Computed values

amorphous oxide with a metal composition of In:Ga:Zn = 2:1:3, O atom (bonded to 2 In and 1 Ga; 3.84 Å from the defect) at interstitial H (charge -1; as a hydroxyl; nearest metals Zn at 2.5 Å, Zn at 2.5 Å, Zn at 2.6 Å, In at 2.7 Å and In at 2.7 Å) by LAK on r²SCAN geometries (remark: such values missed their lab check; a learned potential made the glass; metals trap two of the electrons, and in HSE06 such forms are almost never as stable as charge +1; includes a lasting rearrangement of the glass; the sign means little, as η is near 1) -> quadrupole coupling C_Q of ¹⁷O 4.33 MHz
gaseous GaCl2(acac), acac: acetylacetonato by PBE0-D3(BJ) -> dipole moment 6.73 D, HOMO energy -7.82 eV, calculated HOMO-LUMO gap 5.47 eV, zero-point energy 304.9 kJ/mol, standard entropy at 298 K 460 J/(mol K), harmonic wavenumber of the strongest infrared band 1640 cm-1